Simulation summary

Calculations on a Zn atom (bonded to 5 O at 1.89 to 2.36 Å) in amorphous In-Ga-Zn-O (In:Ga:Zn = 1:1:4) (no defects, quench #1) with r²SCAN with semicore states (remark: such values missed their lab check; a learned potential made the glass; the sign means little, as η is near 1) yield a quadrupole coupling C_Q of ⁶⁷Zn of 30.7 MHz.